Simulation summary

| Compound | Symmetry | System | Theory | Remark | E_form [eV] |
|---|---|---|---|---|---|
| orthorhombic SnSi₄C | #44 | neutral vacancy on the Si sublattice (VSi) (site 2 of 4), relative to the pure elements, supercell of 30 atoms | LDA | doubtful: it includes the strain energy of another functional's geometry | 0.4 |
| orthorhombic SrN₆ (strontium nitride) | #70 | neutral O at an interstitial site (Oᵢ), 56-site supercell, μ_N at the N-rich limit | PBEsol | - | 0.7 |
| orthorhombic AgCuIn₄ intermetallic | #66 | neutral Cu self-interstitial (Cuᵢ), relative to the pure elements, supercell of 36 atoms | PET-OMAD-S (machine-learned potential) | - | 0.7 |
| trigonal SnGeSi | #164 | neutral vacancy on the Ge sublattice (VGe), relative to the pure elements, supercell of 24 atoms | r2SCAN | doubtful | 0.0 |